Calculated properties

CH3CH2OH on O-precovered Ru(0001) (9.8 O/nm²), surface cell area 1.02 nm²; rev-vdW-DF2; d(O_ads–Ru_surf), shortest: 2.21 Å; longest C-H bond length in the adsorbate: 1.10 Å; length of the C–C bond in the adsorbed state: 1.51 Å; C–O bond distance in the adsorbate: 1.47 Å; O–H bond distance in the adsorbate: 0.98 Å